Calculated properties

At the r2SCAN with spin-orbit coupling level, ordered CdGe₀.₅Si₀.₅As₂ [I4̄] shows an inversion energy by r2SCAN (negative if inverted) of 0.62 eV.